First-principles data

According to r2SCAN+rVV10 shifted to the HSE06 gap, orthorhombic RbLiTeS₃ (Cmcm, #63) has a refractive index at long wavelengths of 4.18, an electronic permittivity of 17.5, a refractive index at 589 nm of 3.57, a birefringence at long wavelengths of 3.085, a birefringence at 589 nm of 1.002 and an onset of direct absorption at 1 per μm of 0.59 eV. At the r2SCAN+rVV10 shifted to the HSE06 gap level, orthorhombic VSe₂ (Fmm2, #42) shows a refractive index at long wavelengths of 3.85, an electronic permittivity of 14.8, a refractive index at 589 nm of 3.74, a birefringence at long wavelengths of 0.818, a birefringence at 589 nm of 0.504 and an onset of direct absorption at 1 per μm of 0.89 eV.